| Compound | Space group | System | Theory | Remark | Result |
|---|---|---|---|---|---|
| Ni$_{2}$(AsO$_{4}$)F | Cc, monoclinic | temperature: 300 | Boltzmann equation in the hybrid HSE06 | without scattering by spins | HSE06-BTE ⟨κ$_{l}$⟩ at 300 K 4.37 W/mK; lowest directional lattice thermal conductivity at 300 K from the Boltzmann transport equation with HSE06 3.91 W/mK; anisotropy factor κ$_{lat}$(max)/κ$_{lat}$(min) at T = 300 K from the BTE with the HSE06 hybrid functional 1.18 |
| Cs$_{7}$Rb$_{2}$AuO | Cmcm, orthorhombic | compare: mixture | BEEF-vdW against the same mixture relaxed again | - | BEEF-vdW energy relative to the mixture of competing phases 41 meV/atom |